First-principles data

Compound, Symmetry, Method, Result, expt.
CoO2 (cobalt oxide), C2/m, r²SCAN+U+rVV10, altermagnetic (AM) stabilisation energy ΔE = min(E_non-AM) − min(E_AM) -13.3 meV per magnetic atom, -
Ga3AlSe4, P63mc, r²SCAN+rVV10, shear modulus of elasticity 19 GPa; Young's modulus 48 GPa, -
gray As, R-3m, rev-vdW-DF2, formation energy per atom 0.00 eV/atom, As (yellow): formation enthalpy = 14.6 kJ/mol (relative to grey arsenic)
Y-Ir compound Y2Ir, Pnma, DFT-r2SCAN, formation energy per atom -0.74 eV/atom, -